{"compound": "rhombohedral LaAlO3", "space_group": "R-3c", "system": "vanadium (V, which isn't a vacancy) on Al's site, in its lowest form at each charge", "method": "HSE06", "remark": "rough, as the host's stress is far from linear; the supercell may bias an open shell's anisotropy; it may have changed its form; not checked against measurements", "ΔE_form (-2% biaxial strain, (001) plane, q = +1, EF at VBM) [meV]": 156}